Computed values

| crystal | system | functional | remark | result |
|---|---|---|---|---|
| *Si<sub>2</sub>H<sub>6</sub> + *I → *SiH<sub>3</sub>SiH<sub>2</sub> + *HI on tetragonal MoSi<sub>2</sub>(112), Si-terminated, with 5.6 I/nm² preadsorbed | simulation cell of 1.24 nm² in the surface plane | optB88-vdW//rev-vdW-DF2 | the same calculation in rev-vdW-DF2 missed its lab check on clean surfaces' barriers; the surface itself rearranges; the layer rearranges into a higher form than its reference, and a lower one may exist; the search may have missed a lower arrangement of the layer | activation energy relative to the separately adsorbed reactants 1.52 eV; E<sub>a</sub>,rev (from separately adsorbed products) 0.95 eV; ΔE<sub>TS</sub> relative to the clean surface (gas-phase reference for both) 1.41 eV |
| gas-phase reaction Hf(CH3O)(MeCp)2(CH3) + SiH3OSiOSiH3 → Hf(Si(CH3)(OSiH3)2)(CH3O)(MeCp)2 | second reactant: a molecular model of a twofold Si, which is a silylene; surface modeled: silica | ωB97X-D3(BJ) | - | Hf Hirshfeld charge (product) 0.46 e; Hirshfeld charge of the reaction-site Si atom in the product 0.30 e |
| atomic H on N(CH<sub>3</sub>)<sub>2</sub>-precovered (3.3 nm⁻²) Al/Co-terminated CoAl(110) | simulation cell of 0.91 nm² in the surface plane | rev-vdW-DF2 | - | shortest H-Co distance (adsorbate H, surface Co) 1.69 Å |
| the transition state in the aqueous cleavage of the Ta-O bond of TaO(OH)2-OTaO(OH)2 (a cluster model of Ta2O5) by OH⁻ | 2 further explicit waters, etchant at 1 mol/L, hydrolysis; at this point: Ta-O breaks and H transfer | B3LYP-D4/C-PCM | - | d(Ta–O) for the bond to the leaving group 3.044 Å; imaginary frequency (absolute value) 84 cm^-1 |